Li2BaMgAsPO8 (P3) was studied in GGA-PBEsol, where its mixing enthalpy with respect to P-3 Li2BaMgP2O8 and P-3 Li2BaMgAs2O8 equals 5.500 meV atom⁻¹.